Computed values

Neutral antisite Se on the S sublattice (site 3 of 3) in trigonal ordered Mg0.5Zn0.5S0.5Se0.5 [P3m1] (48-atom supercell) was studied in DFT (PBEsol), where its average outward displacement of the defect's nearest neighbors equals 0.080 Å and its maximum displacement of a host atom from its unrelaxed position equals 0.088 Å.

A sheet of ordered SnTe1.5Se0.5 was studied in DFT (PBE), where its work function φ equals 4.95 eV.